Computed values

When RuCoNi (space group P3m1) is calculated with r2SCAN, the polycrystalline shear wave velocity is 3.348 km/s and the Debye temperature (elastic) is 488.1 K. We ran r2SCAN on CeLi₂In (space group P4/mmm, tetragonal) (shear strain of +3% between the [001] and [100] directions) and found that its distance from In to its farthest first-shell neighbor is 3.029 Å. We ran r2SCAN on CaIrPb₂ (space group Cmcm, orthorhombic) ((001) in-plane biaxial strain of +2%, no out-of-plane cell relaxation) and found that its electronic DOS in a window of about ±0.2 eV centered on the Fermi energy is 0.498 states/eV per atom, its strain energy is 8.802 meV atom⁻¹ and its ⟨σ∥⟩ (tension positive) is 2.755 GPa. When InGaNAs (space group Pm) is calculated with PET-MAD-S 1.6 (machine-learned potential), the incompressibility is 88 GPa. We ran PBEsol+SOC on Pt₂CoAl₃ (space group P4/mmm, tetragonal) and found that its electronic DOS in a window of about ±0.2 eV centered on the Fermi energy is 0.516 states/eV per atom. We ran PBEsol on CdZnTe₂ (space group Pna2₁, orthorhombic) and found that its atomic volume is 30.9 A^3/atom. When Ni₂AuIn (space group P4/mmm, tetragonal) ((100)-plane biaxial strain: +1.5%) is calculated with TASK, the electronic DOS in a window of about ±0.2 eV centered on the Fermi energy is 0.276 states/eV per atom and the ⟨vF⟩ is 4.260 10⁵ m/s. When Sc₃GeN (space group Pm3̄m, cubic) (at 12 GPa) is calculated with r2SCAN, the theoretical Eg is 0.00 eV.